HSE06 predicts that the (401)[010] symmetric tilt grain boundary in rutile TiO2 (remark: not checked against measurements; may depend on the cell's size; a lower structure may exist; the cut leaves faces that lie above the crystal's plain ones; the boundary is a wide layer) has a W_sep of 1.15 J/m2.
scalar-relativistic r2SCAN gives a single gas-phase pair of neutral Ge and Ag atoms (lowest electronic state obtained, classical binary collision, repulsive part of the potential only, silver on germanium at rest, incident energy in the lab frame) (remark: not checked against measurements) a nuclear stopping cross-section ε_n at an incident energy of 249 eV of 526 eV Å², a nuclear stopping cross-section ε_n at an incident energy of 746 eV of 1030 eV Å², a nuclear stopping cross-section ε_n at an incident energy of 2485 eV of 1860 eV Å² and a nuclear stopping cross-section ε_n at an incident energy of 7456 eV of 2960 eV Å².
r2SCAN+rVV10 gives the reaction Ru(tmm)(CO)3 → Ru(tmm)(CO)2* + CO (Ru(tmm)(CO)3 = tricarbonyl(trimethylenemethane)ruthenium) at a full inhibitor layer of HCOOH (bound by HCOOH + OH* → CHO2* + H2O; 4.1 per nm²), less one molecule per cell, on a-SiO2 with a surface OH coverage of 4.1 per nm² (1.45 nm² surface unit cell) (remark: one patch of a glass that a learned potential made; the slab has a lower form) a Bader partial charge on the reacting O atom in the transition-state structure of -1.67 e, a Bader partial charge on the reacting Ru atom in the transition-state structure of 0.85 e and a Bader partial charge on the reacting C atom in the transition-state structure of 1.15 e.
transition-state theory on CCSD(T)//PBE0-D3(BJ) gives the gas-phase reaction SiMe2(NMe2)2 + HF → SiMe2F(NMe2) + HNMe2 (remark: not checked against measurements; the barrier from the reactants' complex may be much higher) a log10 of the pseudo-first-order rate constant in s⁻¹ at 100 Pa of co-reactant and 200 °C of 0.2, a log10 of the pseudo-first-order rate constant in s⁻¹ at 100 Pa of co-reactant and 300 °C of 0.5 and a log10 of the pseudo-first-order rate constant in s⁻¹ at 100 Pa of co-reactant and 400 °C of 0.8.
optB88-vdW//rev-vdW-DF2 gives θ-CuAl2(001) slab with Al termination and a CH3C adsorbate layer (1.46 nm² surface supercell) (remark: not checked against measurements; the surface itself rearranges; lies above a mixture of thinner and denser layers in rev-vdW-DF2) a mean formation energy per adsorbate at 4.1 per nm², against CH4(g) and H2(g) of 1.29 eV and a mean formation energy per adsorbate at 6.2 per nm², against CH4(g) and H2(g) of 1.44 eV.
ωB97M-V//ωB97X-D3(BJ) gives the gas-phase dissociation Ni(EtCp)(OH)⁺ → Ni(OH)⁺ + EtCp (remark: not checked against measurements; spin-contaminated) a 0 K dissociation energy of 3.96 eV.
r2SCAN+rVV10 on r2SCAN geometries predicts that an extra Mg atom in organosilicate glass (SiCOH) with CH2 as a quarter of its bridges (charge +2, Fermi level at mid-gap, mean over cells' lowest sites) (remark: not checked against measurements; the glass is a bond-switching model) has a dissolution energy relative to bulk Mg of 0.97 eV and a solution energy relative to a free Mg atom of -0.85 eV.
a collision-limit estimate on CCSD(T)//PBE0-D3(BJ) predicts that the gas-phase reaction SF3 → SF2 + F (remark: not checked against measurements) has a log₁₀ of the upper-bound high-pressure-limit rate coefficient in s⁻¹ at 200 °C of -8.6, a log₁₀ of the upper-bound high-pressure-limit rate coefficient in s⁻¹ at 300 °C of -4.3 and a log₁₀ of the upper-bound high-pressure-limit rate coefficient in s⁻¹ at 400 °C of -1.3.